Formula	Space group	Case	Functional	Result
Y4Zr3O12	P-1, No. 2	-	Boltzmann equation in r²SCAN	share of the lattice thermal conductivity that is tunnelling between modes at 300 K by the Boltzmann equation in r2SCAN 9.13 %; ratio of the best direction's lattice thermal conductivity to the worst's at 300 K by the Boltzmann equation in r2SCAN 1.37; lattice thermal conductivity in its worst direction at 300 K by the Boltzmann equation in r2SCAN 5.38 W/(m K); mean width of the phonons, as a share of their frequency, at 300 K by the Boltzmann equation in r2SCAN 2.10 %; mean lattice thermal conductivity at 300 K by the Boltzmann equation in r2SCAN 6.37 W/(m K)
MgCdGe2P4	I-4	-	Boltzmann equation in the hybrid HSE06	share of the lattice thermal conductivity that is tunnelling between modes at 300 K by the Boltzmann equation in HSE06 0.50 %; ratio of the best direction's lattice thermal conductivity to the worst's at 300 K by the Boltzmann equation in HSE06 1.05; lattice thermal conductivity in its worst direction at 300 K by the Boltzmann equation in HSE06 14.09 W/(m K); mean width of the phonons, as a share of their frequency, at 300 K by the Boltzmann equation in HSE06 0.71 %; mean lattice thermal conductivity in HSE06 at 300 K 14.55 W/(m K)
Ho2Sc3Se6(131) surface	C2/m, No. 12	-	r²SCAN+rVV10	surface energy 0.69 J/m²
microcline (KAlSi3O8)	-	(-111) surface	r²SCAN	surface energy 1.06 J/m²
YCo9Si4	I4/mcm, No. 140	-	r²SCAN	volume 12.1 Å³ per atom
double perovskite Ca2AlNbO6	-	-	r²SCAN	volume 11.1 Å³ per atom
Zr3CBi	Cmcm, No. 63	-	r²SCAN, with independent particles	film's extinction coefficient k at 193 nm 2.38; film's refractive index n at 193 nm 1.86; thickness for an optical density of 3 at 193 nm 44 nm
AgCdGaTe3	Cm	-	r²SCAN	formation energy -0.39 eV per atom
In3GaN4	Cm	(10-1) surface	r²SCAN	surface energy 1.47 J/m²
ScIn3S6	R3	-	r²SCAN, of the electrons alone, at long wavelengths	birefringence 0.021; refractive index 2.784
C14 VBe2	P6_3/mmc, No. 194	-	r²SCAN	formation energy -0.25 eV per atom
La2MnPd9	P4/mmm, No. 123	-	r²SCAN	formation energy -0.64 eV per atom